rhombohedral C1 Ti2 [R-3m, No. 166] by r2SCAN => net magnetization 0.00 μB per atom
orthorhombic B4 Co2 Ni3 [Immm, No. 71] by r2SCAN => net magnetization 0.00 μB per atom
cubic As1 Mg1 Ni1 [F-43m, No. 216] by r2SCAN => net magnetization 0.00 μB per atom
Ni2RuAl2 [I4/mmm] by r2SCAN => net magnetization 0.17 μB per atom
tetragonal Cd2 Rh1 [P4/mmm, No. 123] by r2SCAN => net magnetization 0.00 μB per atom
tetragonal H2 K1 Na1 [I4_1/amd, No. 141] by r2SCAN+rVV10 => net magnetization 0.00 μB per atom
orthorhombic Ni1 Si1 Sr1 Zn1 [Cmcm, No. 63] by r2SCAN => net magnetization 0.00 μB per atom
ThTl2 [Imma] by r2SCAN => net magnetization 0.00 μB per atom
CsSeCN [R3m] by r2SCAN+rVV10 => net magnetization 0.00 μB per atom
triclinic Ge2 I6 K1 Rb1 [P1, No. 1] by r2SCAN => net magnetization 0.00 μB per atom
cubic Li3 P1 [Fm-3m, No. 225] by r2SCAN => net magnetization 0.00 μB per atom
rhombohedral C2 Cs1 O6 Y1 [R-3m, No. 166] by HSE06 => net magnetization 0.00 μB per atom
YbNiPH [P4/nmm] by r2SCAN => net magnetization 0.00 μB per atom
orthorhombic Ba2 Nb3 O10 Rb1 [Cmcm, No. 63] by r2SCAN => net magnetization 0.00 μB per atom
tetragonal Ga1 Sb3 Zr2 [P-4m2, No. 115] by r2SCAN => net magnetization 0.00 μB per atom
monoclinic Li3 Mn1 Ni1 O5 [C2/m, No. 12] by r2SCAN+U => net magnetization 0.00 μB per atom
orthorhombic Mg2 Pd5 Zn3 [Cmmm, No. 65] by r2SCAN => net magnetization 0.00 μB per atom
baddeleyite-type ScOF by r2SCAN => net magnetization 0.00 μB per atom
hexagonal Ir3 Li2 Re1 Ru2 [P-6m2, No. 187] by r2SCAN => net magnetization 0.00 μB per atom
KGeF3 [P21/m] by HSE06+D3 => net magnetization 0.00 μB per atom
orthorhombic Ba1 Cl3 Li1 [Imma, No. 74] by PBE0 => net magnetization 0.00 μB per atom
SrIn2Sn2 [C2/m] by r2SCAN => net magnetization 0.00 μB per atom
orthorhombic Ga9 H2 Sb7 Te2 [Amm2, No. 38] by r2SCAN+D4 => net magnetization 0.00 μB per atom
monoclinic Li1 Np1 O5 Si1 [Cc, No. 9] by r2SCAN (remark: the magnetic order is undecided) => net magnetization 0.25 μB per atom
tetragonal Cl4 Cs2 Sr1 [I4/mmm, No. 139] by r2SCAN+rVV10 => net magnetization 0.00 μB per atom
monoclinic Cl8 Te3 Zr2 [C2, No. 5] by HSE06+D3 => net magnetization 0.00 μB per atom
Ac3As [P-6m2] by r2SCAN => net magnetization 0.00 μB per atom
hexagonal Al1 Ge1 Sr1 [P6_3/mmc, No. 194] by r2SCAN => net magnetization 0.00 μB per atom
tetragonal CsPb2Cl5 by r2SCAN+rVV10 => net magnetization 0.00 μB per atom
(H3O)PbI3 [R3c] by r2SCAN => net magnetization 0.00 μB per atom
rhombohedral H1 N2 Ti3 [R3m, No. 160] by PBEsol => net magnetization 0.00 μB per atom
BaAs [Fm-3m] by r2SCAN+rVV10 (remark: the magnetic order is undecided) => net magnetization 0.45 μB per atom